Simulation summary

According to G0W0 from r²SCAN, TiSn2O6 (titanium tin oxide) [P4_2/mnm] (gap: G0W0, wavelength: 589, thickness: 500) has a theoretical G₀W₀ quasiparticle gap to which the spectrum is aligned of 3.94 eV.